Calculated properties

| compound | case | method | remark | result |
|---|---|---|---|---|
| hydroxylated α-Al2O3(0001) termination with 15.3 μ-OH/nm² | Ti atom (bonded to 4 O, and to O of the surface) of intact adsorbed Ti(OMe)4, adsorbate coverage of 0.73 per nm² | PBEsol ΔSCF on r²SCAN+rVV10 geometries | not checked against measurements; less sure, as electrons probably drifted into a level that the hole pulls down; less sure for a transition metal in a compound | core-level Ti 2p3/2 binding-energy shift (relative to Ti bonded to 4 O in gaseous Ti(OMe)4) -0.63 eV |
| (001)-oriented anatase TiO2 after surface hydroxylation (4.7 × 10¹⁴ terminal OH groups/cm²) | surface Ti atom (bonded to 5 O, and to F of the adsorbate; 1.3 Å below the adsorbate-free surface's top heavy atom; one of 2 alike) beside reacted F2 (split into 2 × F (on Ti)), adsorbate coverage of 0.78 per nm² | HSE06 ΔSCF on r²SCAN+rVV10 geometries | its lab check passed, but had no case like this; the real surface's full reconstruction is left out; other products may be lower; less sure for a transition metal in a compound | ΔEB(Ti 2p3/2) relative to the substrate line -0.03 eV |